{"compound": "cerussite (PbCO₃)", "space_group": "Pnma", "system": "+1% biaxial strain in the (001) plane", "method": "DFT-PBE", "energy difference ΔE with respect to the unstrained lattice [meV atom⁻¹]": 0.361, "⟨σ_∥⟩ (tension positive) [GPa]": 0.616}
{"compound": "Ba₂ZrSnO₆", "space_group": "P4/mmm", "system": "+1% biaxial strain in the (001) plane", "method": "PET-OMat-S+D3(BJ) (machine-learned potential)", "energy difference ΔE with respect to the unstrained lattice [meV atom⁻¹]": 2.747, "⟨σ_∥⟩ (tension positive) [GPa]": 2.946}
{"compound": "MnNiZn₂Te₄", "space_group": "Pmm2", "system": "-1% biaxial strain in the (001) plane", "method": "PET-OMat-S (machine-learned potential)", "energy difference ΔE with respect to the unstrained lattice [meV atom⁻¹]": 0.622, "⟨σ_∥⟩ (tension positive) [GPa]": -0.356}
{"compound": "ordered In₀.₂₅Al₀.₇₅P₀.₅As₀.₅", "space_group": "Pmm2", "system": "+1.6% uniaxial strain along [100], other dimensions held", "method": "MACE-MPA-0 (machine-learned potential)", "energy difference ΔE with respect to the unstrained lattice [meV atom⁻¹]": 2.562, "uniaxial stress σ (positive in tension) [GPa]": 2.172}